Simulation summary

formula, symmetry, system, functional, remark, result
Nb4IrPd3Si4, Pm, -, DFT (LDA), -, mean density of states in a window of roughly ±0.4 eV centred on E_F 0.536 states/eV per atom
Ni2AgIn2, P3m1, "(11-20)-oriented surface, 6.4 Å film", HSEsol, doubtful: it includes the strain energy of another functional's geometry, surface energy 1.23 J/m^2
In2PSb, P-1, "Te substituting for P (6-fold site), 1 in 9", DFT-HSE06, -, substitutional energy -0.51 eV
MgHfZrZn, P4mm, -, PET-OMat-S (machine-learned potential), -, formation energy -0.10 eV atom⁻¹
TbNi2Ge2, I4/mmm, "(100)-oriented surface, 4.0 Å film", HSE03, -, net magnetic moment μ 1.25 Bohr magnetons per atom
MgHg7S2Te6, Pm, -, DFT-r2SCAN, -, formation energy -0.31 eV atom⁻¹
Au8CuIn2, Immm, "neutral Au_In, 33-atom cell", r2SCAN+SOC, -, mean density of states in a window of roughly ±0.4 eV centred on E_F 0.310 states/eV per atom
Ge14Sb2Se19, P1, close pair, r2SCAN+rVV10, -, mean density of states in a window of roughly ±0.4 eV centred on E_F 0.256 states/eV per atom